formula; symmetry; case; method; remark; result
SrSeO4; I41/a; -; HSE06; -; calculated smallest direct gap 5.945 eV
WNb; #38; -; PBEsol; doubtful; density of states within about 0.2 eV of the Fermi level 0.611 states/eV per atom
TlMgAs; #129; -; PBEsol; -; "elastic constant C11 72.12 GPa; elastic constant C12 30.54 GPa; elastic constant C13 27.45 GPa; elastic constant C33 55.97 GPa; elastic constant C44 -1.66 GPa"
Zn4PtAu2; #166; -; rev-vdW-DF2; -; calculated band gap 0.00 eV
SnAg2NiTe4; #121; -; SevenNet-l3i5 (machine-learned potential); -; "shear modulus (Hill average) 8.02 GPa; Young's modulus (Hill average) 22.77 GPa; elastic constant C11 53.70 GPa; elastic constant C12 46.84 GPa; elastic constant C13 42.30 GPa; elastic constant C33 52.43 GPa"
TaW3Ni2; Fmm2; -; r2SCAN; -; "density of states within about 0.4 eV of the Fermi level 0.829 states/eV per atom; highest zone-centre vibration of the computed cell 356.4 cm⁻¹; energy of mixing from W2Ni and Ta2Ni in the I4/mcm structure -11.04 meV/atom"
SiH3I; #31; at p = 1.5 GPa; HSE06+D3; -; calculated smallest direct gap 4.101 eV
copper diselenide; #194; -; PBEsol; -; "resistivity from phonons at 300 K (in the basal plane) 44.36 μΩ cm; resistivity from phonons at 300 K (along c) 24.01 μΩ cm; electron-phonon coupling constant λ 0.560; electrons' mean free path at 300 K 4.432 nm"